Within r²SCAN+U, with HSE06's ε∞, Fe6Ti4O15 (P-1) is found to have a static dielectric constant ε_0 of 23.0.

Within DFT (r2SCAN), Er2Ti2O5S2 (I4/mmm, tetragonal) is found to have a D_calc of 5.96 g cm⁻³ and an energy above the convex hull of competing phases of -18 meV atom⁻¹.

RbSeO2F (P21/m, monoclinic) was studied in r²SCAN+rVV10, where its shear modulus equals 10 GPa and its Young's modulus E equals 26 GPa.

Cd4Te2SeS (I-42m, tetragonal) was studied in r²SCAN+rVV10, where its D_calc equals 5.56 g cm⁻³, its energy above the convex hull of competing phases equals 26 meV atom⁻¹ and its atomization energy per atom equals 2.62 eV/atom.

GdBiTe3 (R3m, rhombohedral) was studied in r²SCAN+rVV10 (remark: without scattering by spins), where its κ_L along a at 300 K (BTE, r2SCAN) equals 2.61 W m⁻¹ K⁻¹, its κ_L along b at 300 K (r2SCAN, phonon BTE) equals 2.61 W m⁻¹ K⁻¹, its c-axis κ_lat at 300 K from first-principles Boltzmann transport (r²SCAN) equals 0.91 W m⁻¹ K⁻¹ and its lattice thermal conductivity along the most conductive direction at 300 K (dispersion-corrected r2SCAN) equals 2.6 W m⁻¹ K⁻¹.

Within DFT (r2SCAN), the (112) surface of HoMgSn (I4/mmm, tetragonal) is found to have a surface energy per unit area of 0.94 J/m².

Within DFT (r2SCAN), TaRu2 (I4/mmm, tetragonal) is found to have a heat of formation of -0.11 eV/atom.

Within r²SCAN+U, Ni3Sb4O6F6 (I-43m, cubic) is found to have a maximum local magnetic moment of 1.73 μ_B, a saturation magnetisation μ_0M_s of 0.00 T and a FM stabilisation energy against the most favourable competing order of -53 meV per magnetic atom.